Q: What does ωB97M-V/SMD//B3LYP-D4 give for the intermediate in the aqueous cleavage of the Hf-N bond of HfF3-NHHf(OH)3 (a cluster model of the oxidised surface of a nitride of Hf) by HF with H3O⁺ (3 further explicit waters, etchant at 1 mol/L, its parts already together, a path on which the metal first binds the new group; at this point: with the bond whole and a new group other than water on the metal)?
A: The Wiberg index of the scissile Hf–N bond to the leaving group is 0.42, the partial charge on the central Hf from IAO population analysis is 1.89 e, the leaving N atom charge (IAO) is -0.98 e and the Wiberg index of the Hf–O bond just formed is 0.36.

Q: What does HSE06 on r2SCAN geometries give for AlSb (F-43m) with 6.25% of the Al atoms replaced by C (1.1×10²¹ cm⁻³) (periodic impurity array (q = 0), undoped r2SCAN+rVV10 latt. params., w/o SOC) (remark: not checked against measurements)?
A: The energy of the L valley above the CBM (undoped) is 0.191 eV and the Γ-valley offset from the conduction band edge in the undoped material is 0.524 eV.